Calculated properties

DFT (PBEsol) gives the band of the bend of OH bonded to Hf (one mode per cell) at the reacting site after the step O-Hf(OMe)3* + H2O → O-Hf(OH)(OMe)2* + MeOH (earlier: Hf(OMe)4 monomer binds at O-H and loses OMe as MeOH) on (101) surface of α-cristobalite SiO₂ with 4.9 Q³ silanols/nm² (in-plane cell area of 1.6 nm²) (remark: not checked against measurements; the product may have lower forms; less sure, as it couples to atoms that were held; rough, from few k-points) an infrared band strength per cell, summed over the two in-plane axes of 110 km/mol.